[WC] AgPt4Pd4 (space group I4/mmm) (remark: doubtful: it includes the strain energy of another functional's geometry): enthalpy of mixing ΔH_mix from the I4/mmm end members Pt8Ag and Pd8Ag = -21.88 meV per atom